Simulation summary

crystal & symmetry & case & method & remark & result \\
\hline
Ba8As5Cl & I-4, #82 & (100) facet & r2SCAN+rVV10 & perhaps lowered by a distortion & surface energy 0.8 J/m² \\
MgTi11O20 & Cm, #8 & - & r2SCAN+U & - & formation enthalpy -3.2 eV/atom \\